Computed values

We ran rSCAN on a neutral Li vacancy in LiHfPtAl in F-43m (32-atom cell, from the pure elements) (remark: doubtful: it includes the strain energy of another functional's geometry) and found that its formation energy is 0.92 eV.
We ran OFR2 on a neutral Se-on-Sb antisite defect (site 1 of 2) in Sc₅Sb₄Se in No. 71 (30-atom cell, from the pure elements) (remark: doubtful: it includes the strain energy of another functional's geometry) and found that its formation energy is -1.11 eV.
We ran DFT-PBEsol on a neutral In vacancy (site 2 of 4) in In4GaAs3Sb2 in Cm (30-atom cell, from the pure elements) (remark: doubtful) and found that its formation energy is 2.54 eV.
We ran DFT-r2SCAN on a neutral As vacancy (next to 4 Ga) in Ga5Al3N6As2 in P3m1 (48-atom cell, from the pure elements) and found that its formation energy is -2.17 eV.
When a neutral Pb vacancy in PbCd₃SeTe₃ in No. 25 (32-atom cell, from the pure elements) is calculated with r2SCAN+SOC (remark: doubtful: it includes the strain energy of another functional's geometry), the formation energy is 1.58 eV.
We ran DFT-HSE06 on a neutral S interstitial in Mg₃Zn₄S₂Se₅ in No. 160 (42-atom cell, from the pure elements) (remark: doubtful: it includes the strain energy of another functional's geometry) and found that its formation energy is 1.38 eV.
We ran DFT (LDA) on a neutral Se interstitial in MgScSe₂ in No. 164 (36-atom cell, from the pure elements) (remark: doubtful: it includes the strain energy of another functional's geometry) and found that its formation energy is 0.82 eV.
When a neutral Nb-on-Al antisite defect (next to 8 Al, 3 Nb and 1 W) in TiNb₂WAl₁₂ in No. 35 (48-atom cell, from the pure elements) is calculated with BEEF-vdW (remark: doubtful: it includes the strain energy of another functional's geometry), the formation energy is 1.40 eV.
We ran optB88-vdW on a neutral Sb vacancy in Rh₂PdSb in No. 139 (32-atom cell, from the pure elements) (remark: doubtful: it includes the strain energy of another functional's geometry) and found that its formation energy is 1.90 eV.
We ran DFT-r2SCAN on a neutral Se vacancy (site 1 of 2) in Sn₅Se₄ in No. 14 (36-atom cell, Sn-rich) (remark: doubtful: it includes the strain energy of another functional's geometry) and found that its formation energy is 0.81 eV.
When a neutral Si-on-Mo antisite in MoNi2Si2 in P4/mbm (30-atom cell, from the pure elements) is calculated with MACE-MPA-0 (machine-learned potential), the formation energy is 1.38 eV.
When a neutral Pt vacancy (4-fold site) in Ca₂RhPt₃Si₄ in No. 115 (40-atom cell, from the pure elements) is calculated with DFT-HSE06 (remark: doubtful: it includes the strain energy of another functional's geometry), the formation energy is 3.22 eV.